{"compound": "InZn3AgS5", "space_group": "No. 1", "system": "substitutional Sb impurity at the S site (site 2 of 10), 1 out of 20", "method": "hybrid DFT (HSE06)", "a [angstrom]": 6.524, "unit-cell parameter b [angstrom]": 6.808, "cell length c [angstrom]": 10.55, "⟨d⟩ from the doped site to its 4 NNs [angstrom]": 2.616, "change in cell volume per atom [%]": 1.912}
{"compound": "LuAl3C3", "space_group": "P63/mmc", "system": "neutral Al vacancy (3-fold site), 56-atom cell, from the pure elements", "method": "optB88-vdW", "remark": "doubtful: it includes the strain energy of another functional's geometry", "defect formation enthalpy ΔH_f [eV]": 5.24}
{"compound": "MnTaTi2", "space_group": "No. 123", "system": "substitutional Mo impurity at the Ti site, 1 out of 16", "method": "DFT (r2SCAN)", "density of electronic states g(E) within roughly 0.4 eV on either side of the Fermi level [states/eV per atom]": 0.907}
{"compound": "ZnCdMg2Se4(100)", "space_group": "No. 121", "system": "8.9 Å thick film", "method": "WC", "E_vac − E_CBM [eV]": 5.34}